Calculated properties

[GGA-PBEsol] InAl₄P₂Sb₃ [R3m], same cell size and shape as InAl₄P₂As₃: calculated bandgap = 0.0 eV
[HSE06] AlInS₂ [R-3m]: heat of formation = -0.8 eV/atom